LAK on r2SCAN geometries gives an O atom (bonded to 1 In, 1 Ga and 2 Zn; 3.73 Å from the defect) at an O vacancy holding two H (charge +2; as one H on metal and a hydroxyl; the missing O was bonded to 2 In and 1 Zn; nearest metals In at 2.1 Å, Zn at 2.1 Å, In at 2.2 Å, Ga at 2.9 Å and Zn at 3.4 Å) in melt-quenched amorphous InGaZnO₄ (quench rate 3 K/ps) (remark: such values missed their lab check; a learned potential made the glass) a ¹⁷O quadrupolar coupling constant C_Q of 3.15 MHz.
HSE06 on r2SCAN geometries predicts that an O atom (bonded to 2 In and 1 Ga at 2.03 to 2.08 Å) in amorphous oxide of In and Ga in the atomic ratio 3:1 (pristine, quenched model 4) (remark: such values missed their lab check; a learned potential made the glass) has a ¹⁷O quadrupolar coupling constant C_Q of 5.40 MHz.
r²SCAN predicts that an O atom (bonded to 3 In; 3.32 Å from the defect) at an O vacancy (charge 0; the missing O was bonded to 1 In and 2 Ga; nearest metals Ga at 1.5 Å, Ga at 1.6 Å, In at 2.3 Å, In at 3.5 Å and Ga at 3.6 Å) in amorphous oxide of In and Ga in the atomic ratio 1:1 (remark: such values missed their lab check; a learned potential made the glass; includes a lasting rearrangement of the glass) has a ¹⁷O quadrupolar coupling constant C_Q of 4.59 MHz and a quadrupolar asymmetry parameter ηQ of 0.68.
HSE06 on r2SCAN geometries predicts that an O atom (bonded to 2 Ga and 1 Zn at 1.83 to 1.96 Å) (the lower in coupling of 2 such) in amorphous In-Ga-Zn oxide (In:Ga:Zn = 1:3:2) (defect-free, quenched sample 7) (remark: such values missed their lab check; a learned potential made the glass) has a ¹⁷O quadrupolar coupling constant C_Q of 4.65 MHz.
LAK on r2SCAN geometries predicts that an O atom (bonded to 3 Ga at 1.85 to 1.99 Å) in glassy Ga₂O₃ (pristine, quenched model 4) (remark: such values missed their lab check; a learned potential made the glass) has a ¹⁷O quadrupolar coupling constant C_Q of 5.18 MHz.
r²SCAN predicts that an O atom (bonded to 2 In and 2 Zn; 3.35 Å from the defect) at an O vacancy (charge 0; the missing O was bonded to 2 In and 2 Zn; nearest metals Zn at 1.7 Å, Zn at 1.8 Å, In at 2.4 Å, In at 2.7 Å and Zn at 2.7 Å) in amorphous In-Ga-Zn-O (In:Ga:Zn = 5:1:3) (remark: such values missed their lab check; a learned potential made the glass) has a ¹⁷O quadrupolar coupling constant C_Q of -2.57 MHz and a quadrupolar asymmetry parameter ηQ of 0.84.
HSE06 on r2SCAN geometries gives an O atom (bonded to 2 In, 1 Ga and 1 Zn at 1.85 to 2.42 Å) in amorphous In-Ga-Zn-O (In:Ga:Zn = 2:2:1) (pristine, quenched model 7) (remark: such values missed their lab check; a learned potential made the glass; the sign means little, as η is near 1) a ¹⁷O quadrupolar coupling constant C_Q of -2.40 MHz.
LAK on r2SCAN geometries gives an O atom (bonded to 1 Ga and 3 Zn at 1.82 to 2.44 Å) in amorphous In-Ga-Zn oxide (In:Ga:Zn = 1:1:4) (defect-free, quenched sample 2) (remark: such values missed their lab check; a learned potential made the glass) a ¹⁷O quadrupolar coupling constant C_Q of 2.09 MHz.
LAK on r2SCAN geometries predicts that an O atom (neighbours Ga at 1.79 Å (which has 4 O), Zn at 1.93 Å (4 O), Zn at 1.99 Å (4 O); 3.57 Å from the defect) at an O vacancy holding one H (charge +1; as H on metal; the missing O was bonded to 1 In, 2 Ga and 1 Zn; nearest metals Ga at 1.8 Å, Zn at 1.9 Å, In at 2.6 Å, Ga at 2.9 Å and Ga at 3.3 Å) in amorphous In-Ga-Zn-O (In:Ga:Zn = 1:3:6) (remark: such values missed their lab check; a learned potential made the glass; includes a lasting rearrangement of the glass) has a ¹⁷O quadrupolar coupling constant C_Q of 4.84 MHz and a quadrupolar asymmetry parameter ηQ of 0.69.
LAK on r2SCAN geometries gives an O atom (bonded to 2 In, 1 Ga and 1 Zn; 3.07 Å from the defect) at an O vacancy holding two H (charge 0; as two H on metals; the missing O was bonded to 1 In, 1 Ga and 2 Zn; nearest metals Ga at 1.9 Å, Zn at 2.1 Å, Zn at 2.1 Å, In at 2.4 Å and Zn at 3.3 Å) in amorphous In-Ga-Zn-O (In:Ga:Zn = 2:1:3) (remark: such values missed their lab check; a learned potential made the glass) a ¹⁷O quadrupolar coupling constant C_Q of -1.30 MHz.
r²SCAN predicts that an O atom (bonded to 2 In and 2 Zn; 3.64 Å from the defect) at interstitial H (charge -1; as a hydroxyl; nearest metals Ga at 2.4 Å, Zn at 2.6 Å, Zn at 2.8 Å, In at 2.9 Å and Ga at 3.0 Å) in amorphous In-Ga-Zn-O (In:Ga:Zn = 4:2:3) (remark: such values missed their lab check; a learned potential made the glass; metals trap two of the electrons, and in HSE06 such forms are almost never as stable as charge +1) has a ¹⁷O quadrupolar coupling constant C_Q of 2.86 MHz and a quadrupolar asymmetry parameter ηQ of 0.44.
HSE06 on r2SCAN geometries predicts that an O atom (bonded to 2 Ga and 1 Zn; to 1 In, 2 Ga and 1 Zn without the defect; 2.70 Å from the defect) at an O vacancy (charge +2; the missing O was bonded to 1 In, 1 Ga and 2 Zn; nearest metals Ga at 1.9 Å, In at 2.4 Å, Zn at 2.4 Å, Zn at 2.9 Å and Zn at 3.0 Å) in amorphous In-Ga-Zn oxide (In:Ga:Zn = 3:1:2) (remark: such values missed their lab check; a learned potential made the glass; includes a lasting rearrangement of the glass) has a ¹⁷O quadrupolar coupling constant C_Q of 5.38 MHz.
r²SCAN predicts that an O atom (bonded to 2 In and 2 Zn; 3.01 Å from the defect) at an O vacancy (charge +2; the missing O was bonded to 4 Zn; nearest metals Zn at 1.9 Å, Zn at 2.3 Å, Zn at 2.3 Å, Zn at 2.6 Å and Zn at 3.1 Å) in amorphous oxide of In and Zn in the atomic ratio 1:5 (remark: such values missed their lab check; a learned potential made the glass) has a ¹⁷O quadrupolar coupling constant C_Q of 2.29 MHz and a quadrupolar asymmetry parameter ηQ of 0.85.
HSE06 on r2SCAN geometries gives an O atom (bonded to 1 Ga and 2 Zn; 3.96 Å from the defect) at interstitial H (charge +1; as a hydroxyl; nearest metals Ga at 2.2 Å, Zn at 2.4 Å, Zn at 2.5 Å, Zn at 2.6 Å and Ga at 2.7 Å) in amorphous oxide of Ga and Zn in the atomic ratio 1:1 (remark: such values missed their lab check; a learned potential made the glass) a ¹⁷O quadrupolar coupling constant C_Q of 4.49 MHz.
HSE06 on r2SCAN geometries predicts that an O atom (bonded to 1 In, 1 Ga and 2 Zn at 1.91 to 2.15 Å) (the higher in coupling of 2 such) in amorphous In-Ga-Zn-O (In:Ga:Zn = 1:1:2) (pristine, quenched model 4) (remark: such values missed their lab check; a learned potential made the glass) has a ¹⁷O quadrupolar coupling constant C_Q of 2.60 MHz.
LAK on r2SCAN geometries predicts that an O atom (bonded to 4 Ga; 3.12 Å from the defect) at an O vacancy (charge 0; the missing O was bonded to 2 Ga and 1 Zn; nearest metals Ga at 1.6 Å, Ga at 1.8 Å, Zn at 2.5 Å, Ga at 3.0 Å and Ga at 3.3 Å) in amorphous oxide of Ga and Zn in the atomic ratio 5:1 (remark: such values missed their lab check; a learned potential made the glass) has a ¹⁷O quadrupolar coupling constant C_Q of 3.03 MHz.